First-principles data

Task: estimate the r2SCAN+rVV10 result for the Mo(110)/wz-ZnO(0001)/Mo(110) heterostructure under short-circuit conditions (8 cation planes thick, bcc Mo strained to fit the film, single domain, at the interface that the polarization points toward) (remark: not checked against measurements; an interface reacted; the film reconstructed here).
Answer: areal density of contacts from the film's O to the electrode's Mo 13.3 per nm², shortest length of contacts from the film's O to the electrode's Mo 2.05 Å, mean length of contacts from the film's O to the electrode's Mo 2.12 Å, areal density of contacts from the film's Zn to the electrode's Mo 31.0 per nm², shortest length of contacts from the film's Zn to the electrode's Mo 2.67 Å and mean length of contacts from the film's Zn to the electrode's Mo 2.89 Å